Calculated properties

PET-OMat-S (machine-learned potential) predicts that Sc2AlN3 in P-3m1 (+3% biaxial strain in the (10-10) plane, other dimensions held) has an energy difference ΔE with respect to the unstrained lattice of 28.14 meV/atom and a mean in-plane stress σ_∥ (positive = tensile) of 13.35 GPa.

LDA predicts that TaSiC₂ in P3m1 has a theoretical E_g of 0.0 eV.

PBEsol gives NbZr₃N₄ in P-6m2 a cell volume per atom of 11 Å^3/atom.

PBEsol on HSE06 bands + spin-orbit coupling gives InB3N4 in P-43m a direction-averaged μ_e at room temperature of 82.71 cm2/V·s.